Computed values

At the harmonic transition-state theory on r2SCAN+rVV10//rev-vdW-DF2 level, loss of one Cl atom from adsorbed SiHCl to the surface, forming SiH* and Cl*, on Si-terminated MoSi2(112) in the tetragonal phase (remark: the same calculation in rev-vdW-DF2 missed its lab check on barriers; the surface itself rearranges) shows a log10(k_rev/s⁻¹) at 300 °C, per site at unit coverages of 5.9.